r²SCAN+rVV10 gives a surface Cu atom (bonded to 8 Cu, and to Cl of the adsorbate; level with the adsorbate-free surface's top heavy atom; one of 4 alike) beside the adsorbed product of the step SiH2Cl2 → SiH2Cl* + Cl* on bare Cu(100) (coverage 0.99 per nm²) (remark: the product may have lower forms) a shortest bond length Cu-Cu of 2.46 Å, a longest bond length Cu-Cu of 2.57 Å and a bond length Cu-Cl (to the adsorbate) of 2.47 Å.